Simulation summary

HfO2/SiO2 dielectric stack on the (001) surface of Si0.5Ge0.5 constrained in plane to the Si lattice constant, O atom (bonded to 2 Si at 1.67 to 1.69 Å and 1 Hf at 2.48 Å; 0.6 Å into the amorphous SiO2 from the SiO2/HfO2 interface nearest the channel's lower face) in a stack by PBEsol ΔSCF on HSE06 geometries (remark: atoms' shifts narrowly missed their lab check; one small model of the interface; the alloy is an ordered stand-in) -> O 1s CLS (ref. mean BE inside a-SiO2 on the upper channel surface) 0.45 eV, O 1s ΔBE (initial-state part, ref. mean BE inside a-SiO2 on the top side of the channel) 0.71 eV, screening contribution to the O 1s binding-energy shift, referenced to the average inside the amorphous SiO2 on top of the channel -0.26 eV
low-density a-InGaZnO4 model with ρ = 4.75 g·cm⁻³, O atom (of those within 4 Å) whose 1s level changes most at an O vacancy holding one H (charge -1; with two electrons trapped on metals) by LAK ΔSCF on r²SCAN geometries (remark: not checked against measurements; a learned potential made the glass; without the cell's charged background, about 0.2 eV higher per unit of positive charge; most sites may ionize in a larger cell; some sites aren't minima in HSE06; some sites include a lasting rearrangement of the glass; most sites are probably less stable than at charge +1) -> average O 1s binding energy shift of 26 sites with respect to the O average in the defect-free film -0.64 eV, O 1s chemical shift with respect to the average O 1s binding energy in the defect-free film, lowest of 26 sites -1.40 eV, highest of 26 site-resolved oxygen 1s binding-energy shifts, with the oxygen mean in the defect-free film taken as zero 0.18 eV, O 1s core-level binding energy shift relative to the O average in the defect-free film, averaged over the 3 sites bonded to 2 In and 1 Ga -0.41 eV, ΔE_B(O 1s) relative to the O average in the defect-free film (mean of the 3 sites coordinated to 2 In, 1 Ga and 1 Zn) -0.51 eV
TiN(111)–Hf0.5Zr0.5O2–TiN(111) sandwich structure with Hf0.5Zr0.5O2 in the orthorhombic phase, O atom (bonded to 1 Zr at 2.02 Å and 3 Ti at 2.09 to 2.11 Å; 3.0 Å from the defect's centre; 1.1 Å outside the electrode's outer plane that the polarization points towards) at interstitial N (1.4 Å outside the electrode's outer plane that the polarization points towards) in a stack by LAK ΔSCF on r²SCAN geometries (remark: atoms' shifts narrowly missed their lab check; one small model of the interface; the stack's own moments are left out) -> O 1s binding energy shift with respect to the same atom without the defect -0.08 eV
monoclinic HfO2(001) film on an amorphous SiO2 substrate, O atom (bonded to 1 Si at 1.58 Å and 1 Hf at 2.03 Å with an angle of 114°; 3.2 Å from the defect's centre; 0.3 Å into the amorphous SiO2 from the interface) at an O vacancy with 2 Al in place of 2 Hf beside it (charge 0; 1.3 Å into the monoclinic HfO2 from the interface) in a stack by r²SCAN ΔSCF on HSE06 geometries (remark: atoms' shifts narrowly missed their lab check; one small model of the interface) -> O 1s binding energy shift with respect to the same atom without the defect -0.66 eV
clean h-La2O3(0001) surface, surface O atom (bonded to 3 La, and to Si of the adsorbate; 0.5 Å above the adsorbate-free surface's top heavy atom) beside reacted SiH2Cl2 (split into ClH2Si (on La and O) and Cl (on La)), coverage 0.83 × 10¹⁴ cm⁻² by PBEsol ΔSCF on r²SCAN+rVV10 geometries (remark: its lab check passed, but had no case like this; the substrate's O line converged slowly; other products may be lower; a little less sure, as it converged slowly) -> ΔE_B(O 1s) relative to the substrate line 2.15 eV
a-InGaZnO (In:Ga:Zn = 4:1:1), O atom (neighbours Ga at 1.88 Å (which has 4 O), Ga at 1.98 Å (4 O), Zn at 2.10 Å (4 O), In at 2.18 Å (5 O); 2.41 Å from the defect) at an O vacancy holding one H (charge +1; as H on metal; the missing O was bonded to 2 In, 1 Ga and 1 Zn; nearest metals Ga at 1.6 Å, Zn at 2.1 Å, In at 2.4 Å, In at 2.5 Å and Ga at 3.2 Å) by HSE06 ΔSCF on r²SCAN geometries (remark: not checked against measurements; a learned potential made the glass; without the cell's charged background, about 0.2 eV higher per unit of positive charge) -> E_B(O 1s) − ⟨E_B(O 1s, defect-free film)⟩ 1.23 eV
a-InGaZnO (In:Ga:Zn = 2:1:2), O atom (neighbours Ga at 1.91 Å (which has 3 O), Ga at 1.98 Å (5 O), Zn at 2.03 Å (4 O), In at 2.29 Å (6 O); 2.97 Å from the defect) at an O vacancy (charge 0; the missing O was bonded to 1 In, 1 Ga and 1 Zn; nearest metals Ga at 1.6 Å, In at 1.6 Å, Zn at 2.0 Å, In at 3.3 Å and Zn at 3.4 Å) by HSE06 ΔSCF on r²SCAN geometries (remark: not checked against measurements; a learned potential made the glass) -> E_B(O 1s) − ⟨E_B(O 1s, defect-free film)⟩ 0.43 eV
fluorinated monoclinic HfO2(001), with 7.6 bridging F per nm², O atom (bonded to H and C; donating an H bond to O) of intact adsorbed acetic acid, coverage 0.95 per nm² by PBEsol ΔSCF on r²SCAN+rVV10 geometries (remark: not checked against measurements; one of several forms of this termination; the surface is metastable, as it has a lower form) -> O 1s binding energy shift relative to O bonded to H and C in gas-phase AcOH -0.92 eV
Si4O5N2-on-silicon system with (001) substrate orientation, added O atom (bonded to 1 H at 0.96 Å and 1 Si at 1.68 Å with an angle of 109°; 0.9 Å into the Si from the interface) at a Si dangling bond (backed by three Si, a centre of the Pb family) with added OH (charge 0; 0.7 Å into the Si from the interface) in a stack by HSE06 ΔSCF (remark: atoms' shifts narrowly missed their lab check; one small model of the interface; includes this model's interface dipole) -> core-level shift (CLS) of O 1s from its mean binding energy inside the pristine (defect-free) amorphous Si4O5N2 -0.93 eV
amorphous In-Zn mixed oxide with a molar In-to-Zn ratio of 1:5, O atom (neighbours Zn at 1.94 Å (which has 4 O), Zn at 1.95 Å (3 O), Zn at 2.02 Å (4 O), Zn at 2.11 Å (4 O); 3.54 Å from the defect) at an O vacancy holding one H (charge -1; as H on metal; the missing O was bonded to 1 In and 3 Zn; nearest metals Zn at 1.9 Å, Zn at 2.0 Å, Zn at 2.1 Å, In at 2.6 Å and Zn at 3.1 Å) by LAK ΔSCF on r²SCAN geometries (remark: not checked against measurements; a learned potential made the glass; metals trap two of the electrons, and in HSE06 such forms are almost never as stable as charge +1; without the cell's charged background, about 0.2 eV higher per unit of positive charge) -> E_B(O 1s) − ⟨E_B(O 1s, defect-free film)⟩ -0.30 eV
a-InGaZnO (In:Ga:Zn = 2:3:1), O atom (neighbours Ga at 1.86 Å (which has 4 O), In at 2.12 Å (6 O), In at 2.30 Å (6 O), Zn at 2.39 Å (5 O)), sample 4, generated by quenching, no defect introduced by LAK ΔSCF on r²SCAN geometries (remark: not checked against measurements; a learned potential made the glass) -> E_B(O 1s) − ⟨E_B(O 1s, defect-free film)⟩ -0.62 eV
amorphous Ga-Zn mixed oxide with a molar Ga-to-Zn ratio of 1:1, O atom (neighbours Ga at 1.91 Å (which has 4 O), Zn at 2.01 Å (5 O), Zn at 2.03 Å (4 O), Zn at 2.09 Å (4 O); 3.14 Å from the defect) at an O vacancy holding two H (charge 0; as two H on metals; the missing O was bonded to 2 Ga and 1 Zn; nearest metals Ga at 1.7 Å, Ga at 2.9 Å, Ga at 3.1 Å, Zn at 3.6 Å and Ga at 3.7 Å) by r²SCAN ΔSCF (remark: not checked against measurements; a learned potential made the glass; includes a lasting rearrangement of the glass) -> E_B(O 1s) − ⟨E_B(O 1s, defect-free film)⟩ 0.54 eV
(111)-oriented TiN with one NH on every N site of the next growth layer, O atom (in C4H10AlO; bonded to C and Al; accepting an H bond from N) of the adsorbed product of the step N-H* + AlMe2(OiPr) → N-AlMe(OiPr)* + CH4, coverage 1.08 × 10¹⁴ cm⁻² by PBEsol ΔSCF on r²SCAN+rVV10 geometries (remark: not checked against measurements; an idealized termination; the product may have lower forms; the hole is probably overscreened in this small cell) -> core-level O 1s binding-energy shift (relative to O bonded to C and Al in gaseous AlMe2(OiPr), after adding the adsorbate-free surface's work function) -2.78 eV
HfO2 on Si(001), O atom (bonded to 2 Si at 1.66 to 1.67 Å with an angle of 142°; 1.7 Å from the defect's centre; 0.1 Å into the amorphous HfO2 from the interface) at a Si dangling bond (backed by two Si and one O) (charge 0; spin moment 1 μB; 0.5 Å into the Si from the interface) in a stack by HSE06 ΔSCF (remark: atoms' shifts narrowly missed their lab check; one small model of the interface; the mean of any spin-split line) -> core-level shift (CLS) of O 1s from its mean binding energy inside the pristine (defect-free) amorphous HfO2 0.92 eV
amorphous In-Ga mixed oxide with a molar In-to-Ga ratio of 1:1, O atom (neighbours Ga at 1.84 Å (which has 4 O), In at 2.11 Å (3 O), In at 2.13 Å (5 O); 1.97 Å from the defect) at an O vacancy with one H 3.4 Å away (charge -1; as H on metal; the missing O was bonded to 3 In and 1 Ga; the metals nearest to the vacant site are In at 1.5 Å, In at 2.0 Å, Ga at 2.2 Å, In at 3.3 Å and Ga at 3.6 Å) by HSE06 ΔSCF on r²SCAN geometries (remark: not checked against measurements; a learned potential made the glass; metals trap two of the electrons, and in HSE06 such forms are almost never as stable as charge +1; without the cell's charged background, about 0.2 eV higher per unit of positive charge) -> E_B(O 1s) − ⟨E_B(O 1s, defect-free film)⟩ -0.28 eV
amorphous Al2O3/amorphous InGaZnO4 heterostructure, O atom (bonded to 4 Al at 1.84 to 2.15 Å; 2.8 Å from the defect's centre; 3.2 Å into the amorphous Al2O3 from the interface) at In on Al's site (charge 0; 1.4 Å into the amorphous Al2O3 from the interface) in a stack by PBEsol ΔSCF on HSE06 geometries (remark: atoms' shifts narrowly missed their lab check; one small model of the interface; includes a wider rearrangement of the stack; atoms move off their sites) -> O 1s binding energy shift with respect to the same atom without the defect 0.29 eV, initial-state part of the defect-induced O 1s BE shift (same atom, with vs. without the defect) 0.48 eV, final-state contribution to the O 1s core-level shift relative to the same atom without the defect -0.19 eV